Computed values

At the LAK on r2SCAN geometries level, an In atom (bonded to 6 O; 3.16 Å from the defect) at an O vacancy (charge +2; the missing O was bonded to 2 In and 1 Ga; nearest metals Ga at 2.1 Å, In at 2.3 Å, In at 3.2 Å, In at 3.2 Å and Zn at 4.0 Å) in low-density a-InGaZnO4 (ρ = 4.75 g/cm³) (remark: such values missed their lab check, which had only other elements; a learned potential made the glass; includes a lasting rearrangement of the glass) shows a C_Q(¹¹⁵In) of -280 MHz.
At the r2SCAN+rVV10//rev-vdW-DF2 level, CH3CH2I* → C2H5* + I* on Ru(0001) at a precoverage of 1.3 COD per nm² (1.59 nm² cell, cod: 1,5-cyclooctadiene) (remark: not checked against measurements) shows a ΔE_rxn (species adsorbed separately) of -1.78 eV.